Formula & Space group & Method & Bulk modulus [GPa] \\
\hline
trigonal Rb$_{2}$Y$_{2}$Al$_{2}$OS$_{6}$ & P-31m, no. 162 & r2SCAN meta-GGA & 65 \\
K2Al4GeSiAs2 & P3m1 & r2SCAN+rVV10 & 46 \\
orthorhombic Rb$_{2}$Au$_{3}$ & Immm, no. 71 & r2SCAN meta-GGA & 37 \\
ThRu4Sb12 & Im-3 & r2SCAN meta-GGA & 106 \\
orthorhombic ordered Rb$_{0.5}$Na$_{0.5}$AlBiSb$_{3}$ & Pmn2$_{1}$, no. 31 & r2SCAN+rVV10 & 26 \\
monoclinic CdTe$_{3}$ & Cc, no. 9 & r2SCAN+rVV10 & 25 \\
Hf2Mo3Si & R-3m & r2SCAN meta-GGA & 195 \\
cubic Sr$_{2}$NiO$_{4}$ & Fd-3m, no. 227 & r2SCAN meta-GGA & 105 \\